Calculated properties

The reaction Ru(EtCp)2 → C14H17Ru* + H* (by C-H scission; Ru(EtCp)2 = bis(ethylcyclopentadienyl)ruthenium) at a full inhibitor layer of ethanol (bound by EtOH → C2H5O* + ½ H2; 4.7 per nm²), less one molecule per cell, on bare Cu(111) (1.48 nm² cell) was studied in r2SCAN+rVV10 (remark: an unconfirmed saddle; the inhibitors move aside, over an unknown barrier), where its partial charge of the reacting Cu atom at the transition state from Bader analysis equals 0.20 e, its partial charge of the reacting C atom at the transition state from Bader analysis equals -0.28 e and its partial charge of the reacting H atom at the transition state from Bader analysis equals -0.07 e.